Calculated properties

DD-r²SCAN run on m-hafnium(IV) oxide, Au substituting for Hf (AuHf), net spin 0 μB at charge +1 and 1 μB at charge 0, in a metastable form at charge 0 (remark: one charge is never the lowest (negative U); such barriers missed their lab check, and real ones can be far lower) finished: Marcus barrier for conduction-band electron capture by the +1 charge state = 1.97 eV